DFT results

At the r2SCAN level, Rb2Pa(BO3)2 in R-3m shows an electron effective mass in the ab plane of 1.8 m_0 and an effective mass of electrons along the crystallographic c axis of 2.5 m_0. According to r2SCAN+rVV10, RbPu2Cl7 in Cmmm has an effective electron mass in the b direction of 3.2 m_0 and an electron effective mass along [100] of 7.8 m_0.